DFT results

| Compound | Space group | Theory | Frequency of the highest polar LO mode [cm⁻¹] |
|---|---|---|---|
| BaYAgS3 | P21/m | r2SCAN and r2SCAN+rVV10 | 309 |